Pt<sub>2</sub>LuSi (space group Pnma, no. 62); DFT (r2SCAN); density: 14.63 g/cc; E<sub>compound</sub> − E<sub>competing</sub> phases: -13 meV atom⁻¹; cohesive energy: 6.33 eV/atom; density of states at the Fermi energy: 0.34 per eV per atom
Hg3Se2Br2 (space group P-4m2); hybrid DFT (HSE06); theoretical electronic band gap: 0.82 eV [measured: Hg3Se2Br2 (C2/m): band gap 2.22 eV (direct)]
beta-TaLi<sub>3</sub>O<sub>4</sub>; r2SCAN+rVV10 with independent particles and HSE06's gap; ε<sub>∞</sub> (IPA): 3.66; constringence: 43.7; polarization anisotropy of the absorption onset: 0.07 eV; absorption coefficient at 589 nm: 0.00 per μm
Pd<sub>2</sub>Ca<sub>2</sub>Li (space group Immm, no. 71); DFT (r2SCAN); net magnetization: 0.00 μB/atom